At the LAK level, a neutral Al vacancy (site 1 of 3) in InAl3P4 (R3m) (32 atoms per supercell) (remark: doubtful: the moment doesn't fit the electron count, so bands are partly filled on this k-mesh) shows a total spin magnetic moment of the cell of 1.444 Bohr magnetons and a maximum atom-resolved spin moment of 0.223 Bohr magnetons.

At the mTASK level, a neutral H interstitial in MnNiCl6 (P-31m) (24-atom cell) shows a total spin magnetic moment of the cell of 16 Bohr magnetons and a maximum atom-resolved spin moment of 4.010 Bohr magnetons.

At the PBEsol level, a neutral As vacancy (next to 4 Al) in InAl3As4 (I2_12_12_1) (32 atoms per supercell) (remark: doubtful) shows a total spin magnetic moment of the cell of 0.333 Bohr magnetons and a maximum atom-resolved spin moment of 0.046 Bohr magnetons.

According to PBEsol, a substitutional N impurity at the S site (next to 6 Sr) in Sr3CaS4 (P4/mmm) (1 in every 16 substituted) has a total spin magnetic moment of the cell of 1 Bohr magnetons and a maximum atom-resolved spin moment of 0.821 Bohr magnetons.

At the r2SCAN level, As substituting for Se in MgIn2Se4 (P-42m) (1 in 16) shows a total spin magnetic moment of the cell of 1 Bohr magnetons and a maximum atom-resolved spin moment of 0.493 Bohr magnetons.

At the r2SCAN level, a substitutional Sc impurity at the Zr site in Ruddlesden-Popper Ba2ZrO4 (I4/mmm) (1 in every 5 substituted) shows a total spin magnetic moment of the cell of 1 Bohr magnetons and a maximum atom-resolved spin moment of 0.194 Bohr magnetons.

According to LAK, a substitutional Sn impurity at the Se site in Ag3NO3Se (R3c) (1 in every 4 substituted) has a total spin magnetic moment of the cell of 2.003 Bohr magnetons and a maximum atom-resolved spin moment of 0.252 Bohr magnetons.

At the r2SCAN level, Nb substituting for U in Cs2US4 (I4/mmm) (1 in 5) (remark: doubtful: the moment doesn't fit the electron count, so bands are partly filled on this k-mesh) shows a total spin magnetic moment of the cell of 0.508 Bohr magnetons and a maximum atom-resolved spin moment of 0.048 Bohr magnetons.